Q: What does LAK ΔSCF on r2SCAN geometries give for an O atom (of a hydroxyl; neighbours Ga at 2.02 Å (which has 5 O), Zn at 2.07 Å (5 O), In at 2.23 Å (5 O); H at 0.974 Å; 0.97 Å from the defect) at interstitial H (charge +1; as a hydroxyl; nearest metals Zn at 2.6 Å, Ga at 2.7 Å, In at 2.7 Å, Zn at 2.7 Å and Zn at 2.8 Å) in amorphous InGaZnO4 (cooled at 270 K/ps) (remark: a learned potential made the glass; without the cell's charged background, about 0.2 eV higher per unit of positive charge)?
A: The core-level O 1s binding-energy shift (relative to its element's mean in the defect-free film) is 1.77 eV.